Q: What does r2SCAN+rVV10 give for LaRuSi [P4/nmm]?
A: The electronic DOS in a window of about ±0.4 eV centered on the Fermi energy is 0.654 states/eV per atom.

Q: What does DFT-PBEsol give for hcp Au [P63/mmc] (remark: doubtful)?
A: The electronic DOS in a window of about ±0.4 eV centered on the Fermi energy is 0.321 states/eV per atom.

Task: estimate the RPBE result for v_Ga× (next to 6 Ga and 6 Ge) in Ga3Ge2 [R-3m] (35-atom supercell).
Answer: electronic DOS in a window of about ±0.4 eV centered on the Fermi energy 0.422 states/eV per atom

Q: What does DFT-PBEsol give for a neutral Te vacancy in a sheet of Hf3S2Se2Te2 (27-atom cell)?
A: The electronic DOS in a window of about ±0.4 eV centered on the Fermi energy is 0.311 states/eV per atom.

Q: What does DFT (LDA) give for a neutral N vacancy (next to 4 Hf and 2 Ti) in HfTiN2 [P4/mmm] (32-atom cell)?
A: The electronic DOS in a window of about ±0.4 eV centered on the Fermi energy is 0.404 states/eV per atom.

Task: estimate the DFT-PBE result for Cu9NiPt2 [P4/mmm] (remark: doubtful).
Answer: electronic DOS in a window of about ±0.4 eV centered on the Fermi energy 0.456 states/eV per atom

Q: What does DFT-PBEsol give for Sn2Si3C4Ge [Cm] (remark: doubtful)?
A: The electronic DOS in a window of about ±0.4 eV centered on the Fermi energy is 0.171 states/eV per atom.

Q: What does DFT-PBE give for B_Si (site 3 of 4) in Sn2Si4C5Ge [Cm] (doped with 25% boron) (remark: doubtful)?
A: The electronic DOS in a window of about ±0.4 eV centered on the Fermi energy is 0.064 states/eV per atom.

Task: estimate the DFT-PBE result for v_O× (3-fold site) in ZnAu2SiO4 [P-3m1] (32-atom supercell) (remark: doubtful).
Answer: electronic DOS in a window of about ±0.4 eV centered on the Fermi energy 0.570 states/eV per atom

Task: estimate the DFT-PBE result for Zr substituting for Hf in C15 HfFe2 [Fd-3m] (25% Zr).
Answer: electronic DOS in a window of about ±0.4 eV centered on the Fermi energy 0.825 states/eV per atom, near-EF spin polarization -11.07 %, net magnetic moment of the simulation cell (spin only) 12.64 μB and maximum local spin moment 1.869 μB

Q: What does DFT-r2SCAN give for ordered W0.5Mo0.5Te2 [Pmn2_1]?
A: The electronic DOS in a window of about ±0.4 eV centered on the Fermi energy is 0.284 states/eV per atom.

Task: estimate the DFT-PBE result for ordered Sn0.25Si1.25Ge0.5C [P3m1].
Answer: electronic DOS in a window of about ±0.4 eV centered on the Fermi energy 0.172 states/eV per atom

Q: What does PBE+D2 give for GeCSi6 [R3]?
A: The electronic DOS in a window of about ±0.4 eV centered on the Fermi energy is 0.150 states/eV per atom.

Q: What does AM05 give for hexagonal ReB2 [P6_3/mmc]?
A: The electronic DOS in a window of about ±0.4 eV centered on the Fermi energy is 0.211 states/eV per atom.

Q: What does PBE+D3(BJ) give for Cl_S (site 4 of 4) in ReMo3S8 [Pmm2] (doped with 6.25% chlorine) (remark: doubtful: the average over energy may be far from the value at the Fermi level itself, and can even change the other way)?
A: The electronic DOS in a window of about ±0.4 eV centered on the Fermi energy is 0.355 states/eV per atom.

Q: What does RPBE give for InZr2C MAX phase?
A: The electronic DOS in a window of about ±0.4 eV centered on the Fermi energy is 0.328 states/eV per atom.